Computed values

When oxygen vacancy (V_O) in amorphous indium gallium zinc oxide with In:Ga:Zn = 4:1:1 is calculated with HISS (remark: a learned potential made the glass; not checked against measurements; some of its traps are shallow in r2SCAN, and may ionise in a larger cell), the spread (σ) between samples of the ε(+2/0) level, each charge at its own most stable site is 0.22 eV.
When oxygen vacancy (V_O) in amorphous indium gallium zinc oxide with In:Ga:Zn = 1:3:6 is calculated with HISS (remark: a learned potential made the glass; not checked against measurements), the spread (σ) between samples of the ε(+2/0) level, each charge at its own most stable site is 0.15 eV.
When H at an interstitial site in amorphous In-Ga-Zn oxide (In:Ga:Zn = 2:3:1 at. ratio) is calculated with HSE06 (remark: a learned potential made the glass; not checked against measurements; the RPA puts such levels lower in energy), the sample-to-sample standard deviation of the transition level ε(+1/-1) between the lowest-energy sites of the respective charge states, with only the hydride counted at q = -1 is 0.09 eV.
We ran r²SCAN on a-In$_{2}$O$_{3}$:H_i (remark: a learned potential made the glass; not checked against measurements; the RPA puts such levels lower in energy) and found that its sample-to-sample standard deviation of the transition level ε(+1/-1) between the lowest-energy sites of the respective charge states, with only the hydride counted at q = -1 is 0.12 eV.
We ran r²SCAN on an O vacancy in amorphous In-Ga-Zn oxide (In:Ga:Zn = 1:1:4) (remark: a learned potential made the glass; not checked against measurements; the RPA puts such levels lower in energy) and found that its spread (σ) between samples of the ε(+2/0) level, each charge at its own most stable site is 0.13 eV.
We ran HISS on interstitial H in amorphous In-Ga-Zn oxide (In:Ga:Zn = 1:3:2) (remark: a learned potential made the glass; not checked against measurements) and found that its sample-to-sample standard deviation of the transition level ε(+1/-1) between the lowest-energy sites of the respective charge states, with only the hydride counted at q = -1 is 0.14 eV.
We ran DD-PBE0 on vacant O site in amorphous InGaZnO$_{4}$ (270 K/ps quench) (remark: a learned potential made the glass; not checked against measurements) and found that its spread (σ) between samples of the ε(+2/0) level, each charge at its own most stable site is 0.22 eV.
We ran HISS on oxygen vacancy (V_O) in amorphous indium gallium zinc oxide with In:Ga:Zn = 3:1:1 (remark: a learned potential made the glass; not checked against measurements; some of its traps are shallow in r2SCAN, and may ionise in a larger cell) and found that its spread (σ) between samples of the ε(+2/0) level, each charge at its own most stable site is 0.25 eV.
When H interstitial in an amorphous In-Ga mixed oxide (In:Ga = 3:1 by moles of metal) is calculated with HISS (remark: a learned potential made the glass; not checked against measurements; some of its traps are shallow in r2SCAN, and may ionise in a larger cell), the spread (σ) between samples of the ε(+1/-1) level, each charge at its own most stable site is 0.13 eV.
When H interstitial in an amorphous In-Ga mixed oxide (In:Ga = 2:1 by moles of metal) is calculated with r²SCAN (remark: a learned potential made the glass; not checked against measurements; the RPA puts such levels lower in energy; some of its traps are shallow in r2SCAN, and may ionise in a larger cell), the spread (σ) between samples of the ε(+1/-1) level, each charge at its own most stable site is 0.12 eV.
We ran HSE06 on H at an interstitial site in amorphous In-Ga-Zn oxide (In:Ga:Zn = 2:1:2 at. ratio) (remark: a learned potential made the glass; not checked against measurements; the RPA puts such levels lower in energy; some of its traps are shallow in r2SCAN, and may ionise in a larger cell) and found that its spread (σ) between samples of the ε(+1/-1) level, each charge at its own most stable site is 0.11 eV.
We ran r²SCAN on oxygen vacancy (V_O) in amorphous indium gallium zinc oxide with In:Ga:Zn = 1:4:1 (remark: a learned potential made the glass; not checked against measurements; the RPA puts such levels lower in energy) and found that its spread (σ) between samples of the ε(+2/0) level, each charge at its own most stable site is 0.19 eV.
We ran r²SCAN on oxygen vacancy (V_O) in amorphous indium gallium zinc oxide with In:Ga:Zn = 1:2:1 (remark: a learned potential made the glass; not checked against measurements; the RPA puts such levels lower in energy) and found that its spread (σ) between samples of the ε(+2/0) level, each charge at its own most stable site is 0.17 eV.
When H interstitial in an amorphous In-Zn mixed oxide (In:Zn = 1:2 by moles of metal) is calculated with HSE06 (relaxed in HSE06) (remark: a learned potential made the glass; not checked against measurements; the RPA puts such levels lower in energy; some of its traps are shallow in r2SCAN, and may ionise in a larger cell), the spread (σ) between samples of the ε(+1/-1) level, each charge at its own most stable site is 0.10 eV.
We ran r²SCAN on H at an interstitial site in amorphous In-Ga-Zn oxide (In:Ga:Zn = 1:1:2 at. ratio) (remark: a learned potential made the glass; not checked against measurements; the RPA puts such levels lower in energy) and found that its sample-to-sample standard deviation of the transition level ε(+1/-1) between the lowest-energy sites of the respective charge states, with only the hydride counted at q = -1 is 0.13 eV.